Calculated properties

hybrid DFT (HSE06) run on 4H-CSi (P6₃mc), interstitial hydrogen atom paired with phosphorus at the carbon position, 4H polytype, charge +1, spin 1/2, on the hexagonal site of C, about Cs symmetry (remark: this charge is never the stable one) finished: total net spin on carbon atoms = 0.24 electrons, total net spin on hydrogen atoms = 0.37 electrons, total net spin on phosphorus atoms = 0.10 electrons, total net spin on silicon atoms = 0.28 electrons